r2SCAN gives Ge substituting for As (GeAs) (site 1 of 2) in In₄NAs₃ in #38 (1 in 12) a near-Fermi-level density of states (DOS, window half-width ≈ 0.4 eV) of 0.199 states/eV per atom.
PBEsol predicts that the (010) surface of Ba2GeNAs in P21/m (8.4 Å film) has a calculated VBM–CBM gap of 0.3 eV.
HSE06 gives neutral antisite Sn on the Cd sublattice (SnCd) in rhombohedral CdSnO₃ (40-atom cell) a calculated largest energy gap near the Fermi level of 1.857 eV and a calculated HOMO-LUMO energy gap ΔEHL of 1.283 eV. In the lab, undoped CdSnO3 (ilmenite, R-3) shows a band gap of 3.07 eV.
Stillinger-Weber (force field) gives the (100) Cd₆SSe₄Te surface in #5 (6.5 Å film) a specific surface energy of 0.8 J/m².
PBEsol gives vanadium substituting for Sn (next to 2 S and 4 Te) in TiSn₃S₄Te₄ in #5 (1 in 6) a near-Fermi-level density of states (DOS, window half-width ≈ 0.4 eV) of 0.430 states/eV per atom.
HSE06 predicts that Hg substituting for Al (next to 6 Al, 2 Cu, 2 Ti and 2 W) in Ti2WCuAl8 in Amm2 (1 in 24) has a near-Fermi-level density of states (DOS, window half-width ≈ 0.4 eV) of 0.299 states/eV per atom.
optPBE-vdW predicts that the (101̄1) Nb₃W₂Mo₂ surface in #166 (11.5 Å film) (remark: doubtful: it includes the strain energy of another functional's geometry) has a specific surface energy of 3.3 J/m².
r2SCANh predicts that Nb₂GeO₆ in #9 has a calculated largest energy gap near the Fermi level of 2.792 eV and a calculated HOMO-LUMO energy gap ΔEHL of 2.792 eV.